First-principles data

Task: estimate the r2SCAN result for an O atom (bonded to 3 In; 2.77 Å from the defect) at an O vacancy holding two H (charge 0; as two H on metals; the missing O was bonded to 2 In and 2 Ga; nearest metals Ga at 2.2 Å, Ga at 2.2 Å, In at 2.3 Å, In at 2.8 Å and In at 3.4 Å) in amorphous In-Ga oxide (In:Ga = 1:1) (remark: such values missed their lab check; a learned potential made the glass).
Answer: ¹⁷O C_Q -3.26 MHz and electric field gradient asymmetry parameter 0.87

Q: What does binary-encounter-Bethe (BEB) theory on G0W0 levels//ωB97X-D3(BJ) give for gaseous MgClBr (name: bromochloromagnesium) (remark: not checked against measurements)?
A: The kiz (Maxwellian, Te = 2 eV) is 3e-16 m³/s, the kiz (Maxwellian, Te = 3 eV) is 2.7e-15 m³/s, the kiz (Maxwellian, Te = 5 eV) is 1.7e-14 m³/s and the kiz (Maxwellian, Te = 10 eV) is 8.5e-14 m³/s.

Q: What does r2SCAN give for an O atom (bonded to 3 Ga at 1.85 to 2.02 Å) in amorphous oxide of In and Ga in the atomic ratio 1:5 (melt-quench model no. 7, without defects) (remark: such values missed their lab check; a learned potential made the glass)?
A: The ¹⁷O C_Q is 5.35 MHz and the electric field gradient asymmetry parameter is 0.68.

Task: estimate the harmonic transition-state theory on optB88-vdW//rev-vdW-DF2 result for the surface reaction cyclo[C(CH2)CCHCHCH]* -> cyclo[C(CH2)CCCHCH]* + H* on the (110) face of D0₂₃ ZrAl3, Al-terminated (remark: the same calculation in rev-vdW-DF2 missed its lab check on barriers).
Answer: log10 k_fwd (s⁻¹) at 200 °C 0.9, log10 k_fwd (s⁻¹) at 300 °C 3.0, log10 k_fwd (s⁻¹) at 400 °C 4.5 and 300 °C reverse rate constant per site at unit coverages, log10(k/s⁻¹) 0.4

Task: estimate the r²SCAN with a full core hole result for an O atom (of a hydroxyl; neighbours In at 2.18 Å (which has 6 O), In at 2.21 Å (6 O), In at 2.44 Å (6 O); H at 0.994 Å; 0.99 Å from the defect) at interstitial H (charge +1; as a hydroxyl; nearest metals Zn at 2.2 Å, In at 2.4 Å, In at 2.6 Å, Ga at 2.6 Å and In at 2.9 Å) in In-Ga-Zn oxide (amorphous, 3:1:1 metal atomic ratio) (spectrum broadened by 1 eV, photon energies calibrated using the experimental ZnO peak) (remark: such values missed their lab check; a learned potential made the glass).
Answer: O K-edge absorption onset at a cross section of 0.25 Mb 533.17 eV, centroid energy of the O K-edge absorption spectrum between 528 and 548 eV 539.43 eV, location of the 1st of 3 maxima in the O K-edge absorption cross-section 534.6 eV, O K-edge XAS peak position (peak 2 of 3) 538.9 eV and E_peak (O K-edge absorption, peak 3 of 3) 546.1 eV

Task: estimate the ωB97M-V//ωB97X-D3(BJ) result for the gas-phase dissociation CrO2(NMe2)2⁺ → CrO(NMe2)2 + O⁺ (remark: not checked against measurements; the double hybrid and the other functionals disagree; spin-contaminated).
Answer: D(0 K) 10.86 eV

Task: estimate the HISS result for an undercoordinated In with one dangling bond, two bonds to P and one to O near the interface of Al2O3-capped, In-terminated InP(001) (0.4 Å into the InP from interface 2, the lower cation-terminated (001) face of InP against Al2O3, total charge 0, reaction: In-H → H in one of that atom's back bonds) (remark: one path at one site in one model; the bonds that change differ from those named; the products have a lower arrangement; not checked against measurements).
Answer: reverse activation energy 0.85 eV and energy change of the reaction (products minus reactants) 0.47 eV

Q: What does r2SCAN give for an In atom (bonded to 6 O; to 5 O without the defect; 2.85 Å from the defect) at an O vacancy (charge +2; the missing O was bonded to 3 In and 1 Ga; nearest metals In at 2.3 Å, In at 2.3 Å, Ga at 2.5 Å, In at 2.9 Å and Ga at 3.6 Å) in amorphous oxide of In and Ga in the atomic ratio 1:2 (remark: not checked against measurements; a learned potential made the glass; includes a lasting rearrangement of the glass; without the cell's charged background, about 0.2 eV higher per unit of positive charge; with the core hole its sign may differ)?
A: The In 1s XPS binding energy shift (initial-state approximation) referenced to the mean of all In sites in the defect-free film is 0.23 eV and the initial-state ΔBE(In 1s) vs. the same atom without the defect is 0.17 eV.

Q: What does CCSD(T)//ωB97X-D3(BJ) give for vapor-phase FeF2(CO)2 splitting into neutral FeF2(CO) and CO fragments (remark: not checked against measurements)?
A: The 0 K bond dissociation energy is 0.50 eV.

Q: What does transition-state theory on PBEsol with r²SCAN+rVV10's prefactor give for one adsorbed aluminum atom at a step with a triangular microfacet (B type) on the (0001) surface of osmium (remark: the same calculation in r2SCAN+rVV10 missed its lab check on barriers)?
A: The rate constant k(25 °C) per path for descent of the step by hopping is 1e+06 s⁻¹, the rate constant k(100 °C) per path for descent of the step by hopping is 2.2e+07 s⁻¹, the rate constant k(250 °C) per path for descent of the step by hopping is 7.1e+08 s⁻¹ and the rate constant k(400 °C) per path for descent of the step by hopping is 4.9e+09 s⁻¹.

Task: estimate the r2SCAN result for hafnium diboride (HfB2) in P6/mmm, #191 (AlB2-type, (0001)[1-100] shear, other stress components relaxed) (remark: this method missed its lab check; in r2SCAN an instability sets in before the peak).
Answer: τ_ideal (true shear stress, first peak) 44.0 GPa and ratio of ideal shear strength to shear modulus 0.161

Task: estimate the r²SCAN-D4/SMD//B3LYP-D4 result for the reaction in which HF cleaves the B–O bond of the borosilicate glass model fragment B(OH)F-OSi(OH)3 in an aqueous medium (3 additional explicit water molecules, 1 M etchant, associative mechanism) (remark: this method missed its lab check).
Answer: Gibbs free energy of association of the separated reactants into the reactant complex at 25 °C 7.6 kJ mol⁻¹ and relative free energy of the product complex (PC) at 25 °C, with the sum of the isolated reactants set to zero -12.8 kJ mol⁻¹